Computed values

[r²SCAN with spin–orbit coupling] gallium orthotantalate (Cmmm, no. 65), electrons in the conduction band: Seebeck coefficient S at T = 600 K and doping concentration 1e+18 cm⁻³ = -559 μV/K, Seebeck coefficient S at T = 600 K and doping concentration 1e+19 cm⁻³ = -362 μV/K, Seebeck coefficient S at T = 600 K and doping concentration 1e+20 cm⁻³ = -181 μV/K, Seebeck coefficient S at T = 600 K and doping concentration 1e+21 cm⁻³ = -75 μV/K